Calculated properties

SiHN(C(CH3)(NCH3))(CH3) on NiSi(010) with an Ni/Si-terminated surface, indexed with b < a < c by rev-vdW-DF2 -> sum of net atomic Bader charges over the adsorbate -1.13 e, Δφ on adsorption at 1.16 nm² per adsorbate -0.92 eV, highest-frequency harmonic mode of the adsorbate 3017 cm⁻¹
4H-silicon carbide [P63mc, no. 186], complex formed by F replacing C and B replacing Si, 4H polytype, charge +1, spin 1/2, on the hexagonal site of Si and the quasi-cubic site of C, about C1 symmetry, nucleus: C with 4 Si at 1.88 to 1.89 Å, 4.59 Å from the atom with the most spin by r2SCAN on HSE06 geometries (remark: this charge is never the stable one; in a test radical the isotropic part was over 25% off the all-electron value) -> isotropic ¹³C hyperfine coupling constant 19.1 MHz, axial component b of the carbon-13 hyperfine tensor (A∥ = a + 2b) 1.34 MHz
surface reaction Ti(CH3)Cl3* → TiCl3* + CH3* over Si-terminated C54-phase TiSi2(111) pre-covered by 17.6 H atoms per square nanometre, 1.36 nm² cell by harmonic transition-state theory on r2SCAN+rVV10//rev-vdW-DF2 (remark: the same calculation in rev-vdW-DF2 missed its lab check on clean surfaces' barriers; the surface itself rearranges; the layer rearranges into a higher form than its reference, and a lower one may exist; it may split as it lands; the layer has a lower arrangement that the search missed; the barrier may be far too high, as the path may not begin at the reactant's lowest pose; the search may have missed a lower arrangement of the layer; may include a further rebuilding of the surface; only an estimate, as no saddle converged; may be too fast, as any rise to the separated fragments isn't counted) -> lg(k_fwd/s⁻¹) at 200 °C 4.5, lg(k_fwd/s⁻¹) at 300 °C 6.0, lg(k_fwd/s⁻¹) at 400 °C 7.0
sapphire (aluminium oxide), complex formed by Mg replacing Al and C replacing Al, charge +3, spin 3/2, about C1 symmetry, nucleus: Al with 6 O at 1.83 to 2.02 Å, 2.02 Å from the atom with the most spin by DD-PBE0 on HSE06 geometries (remark: the ground state is unsure; the isotropic part lacks core polarization) -> isotropic component of the aluminum-27 hyperfine interaction -11.5 MHz, ²⁷Al dipolar hyperfine coupling b (A_∥ = a_iso + 2b) -0.15 MHz